Computed values

Calculations on In2GaP3 (indium gallium phosphide) (I-4m2) with HSE06@PBE yield a theoretical band gap of 1.6 eV.